DFT results

compound; space group; case; functional; remark; pair binding energy for E_F at the CBM (positive if bound) [eV]
monoclinic HfO2; P21/c; W_Hf–V_Hf; HSE06; "W_Hf–v_Hf(-4) may not be converged; W_Hf–v_Hf can rearrange into a lower defect; some electrons of W_Hf(-3) may be the host's own; v_Hf(-4) may not be converged"; -0.89